Calculated properties

Within HSE06 hybrid DFT, NiSi₃Ta (Cmmm) is found to have a DOS within ~0.2 eV of E_F of 0.393 states/eV per atom. Within PET-OMat-S (machine-learned potential), HfSbV (I4/mmm) (-0.5% biaxial strain in the (110) plane) is found to have a volume per atom of 19.2 Å^3/atom. Within DFT (PBEsol), Sr3MnN3 (P63/m) (-0.5% biaxial strain in the (0001) plane) is found to have a DOS within ~0.4 eV of E_F of 0.472 states/eV per atom, a maximum local spin moment of 0.991 μ_B, an E_strained − E_unstrained of 0.341 meV atom⁻¹ and an avg. in-plane stress (+ = tension) of -0.539 GPa. Hf₂O₉Pb₃Sn (P4/mmm) (at 1.5 GPa) was studied in mBJ, where its calculated lowest direct bandgap equals 3.655 eV. Within r2SCAN+D3(BJ), S₆SnZr₂ (P-3m1) is found to have an effective mass of electrons of 0.57 m₀. Within OFR2, rutile VO2 (P42/mnm) (+1.2% uniaxial strain along [110]) is found to have a magnetization M of 0.33 μB/atom. Ga₂STe₂ (C2/m) was studied in DFT-LDA, where its effective mass of electrons equals 0.28 m₀. Within GAM, Sn5C2Ge3 (R3m) is found to have a DOS within ~0.2 eV of E_F of 0.147 states/eV per atom.